[rVV10] monoclinic SSe2 [C2], under biaxial strain of -0.5% in the (010) plane (remark: doubtful: it relaxed to a cell whose proportions differ from the given one's by over 8%; without LO-TO splitting): highest optical phonon frequency at Γ = 288 1/cm
[HSEsol] orthorhombic GaNb [Cmcm], under biaxial strain of -0.5% in the (010) plane (remark: without LO-TO splitting): highest optical phonon frequency at Γ = 317 1/cm
[SevenNet-0 (machine-learned potential)] TaRhNi4 [F-43m], -0.75% biaxial strain in the (001) plane (remark: without LO-TO splitting): highest optical phonon frequency at Γ = 408 1/cm
[DFT (PBEsol)] chalcopyrite CdSnAs2 [I-42d], -0.5% biaxial strain in the (100) plane (remark: without LO-TO splitting): highest optical phonon frequency at Γ = 224 1/cm
[optB88-vdW] cubic Nb3Ru [Fm-3m] (remark: doubtful: differences from other cells or methods may come from unequal k-meshes, smearings or other settings; without LO-TO splitting): highest optical phonon frequency at Γ = 225 1/cm
[PET-OMAD-S (machine-learned potential)] wolframite-type MgO4W [P2/c] (remark: without LO-TO splitting): highest optical phonon frequency at Γ = 896 1/cm [experiment: highest zone-centre phonon = 916.8 cm⁻¹ (wolframite, 298 K, highest Raman-active mode, Ag; infrared modes not listed, Raman spectroscopy)]
[DFT (PBEsol)] trigonal AuIn3Pd2 [P-3m1] (remark: without LO-TO splitting): highest optical phonon frequency at Γ = 145 1/cm
[PET-OMat-S (machine-learned potential)] SrSn2Sb2 [R-3m] (remark: without LO-TO splitting): highest optical phonon frequency at Γ = 155 1/cm